| formula | symmetry | case | method | remark | result |
|---|---|---|---|---|---|
| 3C-SiC | F-43m, #216 | Pd_i center | r2SCAN with HSE06 band edges | a lower state may be missing | ZPL energy for hole capture by the 0 charge state 1.13 eV; relaxation energy E_rel (hole capture, initial charge 0) 0.68 eV; avg. phonon energy (h⁺ capture at q = 0) 34 meV; lower limit on the Huang–Rhys factor for hole capture by a center of charge 0 19.8; classical barrier for nonradiative hole capture in charge state 0 0.07 eV |
| β-Si3N4(0001) surface with 6.0 NH2 and 6.0 NH groups per nm² | - | C atom (bonded to 3 F and C; C-F 1.34 to 1.35 Å, C-C 1.53 Å) of intact adsorbed hexafluoroacetylacetone (enol), surface concentration Γ = 0.67 nm⁻² | PBEsol ΔSCF on r2SCAN+rVV10 geometries | not checked against measurements; at best metastable, as a reacted form is lower; less sure, as electrons probably drifted into a level that the hole pulls down | C 1s core-electron binding energy shift (ΔCEBE) relative to isolated Hhfac (C attached to 3 F and C, bonds to non-H atoms of 1.32, 1.34, 1.35 and 1.54 Å) -3.15 eV |
| two-atom system of uncharged Zn and Rh in free space | - | lowest-energy electronic state found | scalar-relativistic r2SCAN | - | HOMO energy at 2.2 Å -4.08 eV |
| the third transition state in the aqueous cleavage of the Si-N bond of Si(NH2)(OH)2-NH2 (a cluster model of silicon nitride) by water (helped by H3PO4) | - | 3 further explicit waters, etchant at 1 mol/L, associative path; at this point: 2 H transfers | ωB97M-V/SMD//B3LYP-D4 | - | Wiberg bond order between the central Si and the leaving N 0.40; central Si atomic charge (IAO) 1.83 e; charge of the departing N atom in the intrinsic atomic orbital basis -0.77 e |
| surface-bound SiCl2N(CH3)2 on silicon-terminated C54-TiSi2(111) | - | - | rev-vdW-DF2 | - | net adsorbate charge (Bader partitioning of the electron density) -0.62 e; change in work function due to adsorption of one adsorbate per 1.36 nm² -0.18 eV; maximum harmonic vibrational wavenumber of the adsorbate 3042 cm-1 |
| 2H-MoS2 | P63/mmc | Zn on Mo's site | HSE06 | this charge state isn't settled | Zn–S nearest-neighbour bond length for charge -4 2.44 Å; Zn dopant offset from the lattice site at q = -4 0.02 Å |
| cubic Nb | Im-3m, #229 | migration of the H interstitial, tunneling neglected, 1 bar H2, assuming a dilute solution and no compound formation | RPBE + harmonic transition-state theory on rescaled r2SCAN geometries and vibrations | the same calculation in r2SCAN missed its lab check on activation energies; rough, as the barrier is comparable to kT; beyond the dilute limit, so only a formal value | base-10 logarithm of the permeability in atoms per meter per second at 100 °C 20.5; base-10 logarithm of the permeability in atoms per meter per second at 400 °C 19.9; base-10 logarithm of the permeability in atoms per meter per second at 800 °C 19.6 |
| Ir(111), with a quarter layer of O in fcc hollows (2×2) | - | Cl atom (bonded to 2 Ir of the surface) of reacted Cl2 (split into 2 × Cl (on Ir)), coverage 0.98 per nm² | r2SCAN ΔSCF on r2SCAN+rVV10 geometries | not checked against measurements; other products may be lower | Cl 2p3/2 XPS BE shift (ref. Cl bonded to Cl in Cl2 gas, adsorbate-free surface WF added) -4.26 eV; Cl 2p3/2 XPS shift, initial-state part (ref. Cl bonded to Cl in Cl2 gas, Φ of adsorbate-free surface added) -0.16 eV; Cl 2p3/2 final-state shift with respect to Cl bound to Cl in gas-phase Cl2 after addition of the adsorbate-free substrate's work function -4.10 eV |